DFT results

At the PET-OMAD-S (machine-learned potential) level, ZnCdTe2 in Pmc2_1 shows a formation energy from the elements of -0.38 eV/atom. At the HSE06 level, Hf2PdAg in Fm-3m shows a formation energy from the elements of -0.24 eV/atom. According to PBEsol, Co4HfTaSi4 in Cmmm has a formation energy from the elements of -0.70 eV/atom. According to r2SCAN, CrAu5 in Cmmm has a formation energy from the elements of -0.06 eV/atom. At the HSE06+D3(BJ) level, Au2BrI in P42cm (remark: doubtful: it relaxed to a cell whose proportions differ from the given one's by over 8%) shows a formation energy from the elements of -0.21 eV/atom. At the MS-PBEl level, SrZn2GaGe in I4mm shows a formation energy from the elements of -0.39 eV/atom. According to HSE06, Hg8S6TeSe in Pm has a formation energy from the elements of -0.25 eV/atom. According to PET-OMat-S (machine-learned potential), Cu2In4SbPTe4 in C222 has a formation energy from the elements of -0.23 eV/atom. According to r2SCAN, Sc4S3O3 in C2 has a formation energy from the elements of -2.94 eV/atom. According to r2SCAN, Cu2HgSiSeS3 in Cm has a formation energy from the elements of -0.47 eV/atom. According to PBEsol, ZnAl2SeS3 in Cm has a formation energy from the elements of -0.96 eV/atom. At the PBEsol level, MgTlSbCl6 in P312 shows a formation energy from the elements of -1.27 eV/atom. At the PET-MAD-S 1.6+D3(BJ) (machine-learned potential) level, BaGa2H6 in R3m shows a formation energy from the elements of -0.15 eV/atom. At the r2SCAN level, WPtAu in P4/nmm shows a formation energy from the elements of -0.12 eV/atom. At the SevenNet-0 (machine-learned potential) level, Sc2AlIn in Fm-3m shows a formation energy from the elements of -0.48 eV/atom. At the r2SCAN level, TiV2Ru in F-43m shows a formation energy from the elements of -0.31 eV/atom. According to PET-OMat-S (machine-learned potential), BeZn4Se3Te2 in Imm2 has a formation energy from the elements of -0.58 eV/atom. According to r²SCAN+rVV10, CsLiCdO2 in C2/m has a formation energy from the elements of -1.52 eV/atom. According to PBEsol, Sc3CoAu2 in P4/mmm has a formation energy from the elements of -0.66 eV/atom. At the SevenNet-l3i5 (machine-learned potential) level, LaTaSbO in P4/nmm shows a formation energy from the elements of -1.50 eV/atom. At the PBEsol level, YGaCO in R-3m shows a formation energy from the elements of -1.41 eV/atom. At the r2SCAN level, Na2Mg2SbP in P4mm (1/1 superlattice) shows a formation energy from the elements of -0.68 eV/atom. According to rev-vdW-DF2, Ag3Al2GaSe6 in P31m has a formation energy from the elements of -0.46 eV/atom. At the PET-OMAD-S+D3(BJ) (machine-learned potential) level, KNaCu2Se2 in P-3m1 shows a formation energy from the elements of -0.62 eV/atom.